Formula; Case; Functional; Remark; Work function [eV]
PbGeCTe; two-dimensional (2D) nanosheet, under an in-plane biaxial strain of -1%; rSCAN; doubtful; 3.19
W4Te3S5; sheet, -1.5% biaxial strain in its plane; WC; doubtful; 4.95
TiSn₂S₃Se₃; two-dimensional (2D) nanosheet, uniaxial Δa/a0 = +1%, with a the shortest lattice vector; WC; doubtful; 5.96
PdNb₂Te₆; two-dimensional (2D) nanosheet; GGA-PBEsol; -; 4.62
NbSSe; two-dimensional (2D) nanosheet, under an in-plane biaxial strain of -3%; r²SCAN; doubtful; 5.63
TiSSe; two-dimensional (2D) nanosheet; rSCAN; doubtful; 5.55
TiSnSe₄; two-dimensional (2D) nanosheet; GGA-PBEsol; -; 5.70
ZrSeTe; two-dimensional (2D) nanosheet, uniaxially strained in-plane by +1.6%, normal to a shortest lattice vector; PBEsol+SOC; -; 4.94
Ta4MoS10; sheet, +0.8% biaxial strain in its plane; GGA-PBE; -; 5.90
CuAlPBr; two-dimensional (2D) nanosheet, under an in-plane biaxial strain of -1%; r²SCAN; doubtful; 4.50
ZrSnSe₄; two-dimensional (2D) nanosheet, under an in-plane biaxial strain of -1%; GGA-PBEsol; -; 5.81
WReS₄; two-dimensional (2D) nanosheet; r²SCAN; doubtful: the cell may not be fully relaxed; 4.31
molybdenum disulphide (MoS₂); two-dimensional (2D) nanosheet, under an in-plane biaxial strain of -1%; GGA-PBEsol; -; 5.67
VPBr; two-dimensional (2D) nanosheet, under an in-plane biaxial strain of -1%; GGA-PBEsol; doubtful; 4.09
TaS2; sheet, +1.6% biaxial strain in its plane; GGA-PBE; -; 5.08
PdTaNbS6; sheet; LDA; -; 5.77